Calculated properties

Calculations on spinel MnNi2O4 with DFT (PBEsol) (remark: not the ground state) yield a magnetic moment of 0.14 μ_B/atom.